formula & space group & system & functional & remark & isotropic hyperfine coupling constant of ¹⁷⁷Hf [MHz] & ¹⁷⁷Hf anisotropic hyperfine parameter b (A∥ = a + 2b) [MHz] \\
\hline
monoclinic hafnium oxide & P2_1/c & complex of a sulfur atom occupying an oxygen lattice site and a sulfur atom occupying an oxygen lattice site (S_O–S_O), charge -1, spin 1/2, on the O site with 3 Hf at a mean 2.08 Å and the O site with 3 Hf at a mean 2.08 Å, about C1 symmetry, nucleus: Hf with 7 O at 2.07 to 2.29 Å, 3.09 Å from the atom with the most spin & PBEsol on HSE06 geometries & hardly checked against measurements for such a metal; the orbital term is left out, and may be large; the isotropic part lacks core polarization & -4.59 & 5.68 \\